First-principles data

Within DFT-HSE06, a vacancy of B in h-BN (P63/mmc) (at the measured lattice, charge 0, spin 1/2, about C2v symmetry, nucleus: B with 3 N at 1.41 to 1.45 Å, 1.41 Å from the atom with the most spin, mean of 2 alike) (remark: may be spin-contaminated; in a test radical the isotropic part was over 25% off the all-electron value) is found to have an isotropic ¹¹B hyperfine coupling constant of -11.7 MHz and a b(¹¹B) (A∥ = a + 2b) of 6.50 MHz.
The (Sc(Si)–B(C)) defect complex in 4H-carborundum (4H polytype, charge -1, spin 1/2, on the hexagonal site of C and the quasi-cubic site of Si, about Cs symmetry, nucleus: B with 3 Si at 1.90 to 1.91 Å and 1 Sc at 2.15 Å, part of the defect and with the most spin) was studied in r²SCAN on HSE06 geometries (remark: in a test radical the isotropic part was over 25% off the all-electron value), where its isotropic ¹¹B hyperfine coupling constant equals 73.9 MHz and its b(¹¹B) (A∥ = a + 2b) equals 37.4 MHz.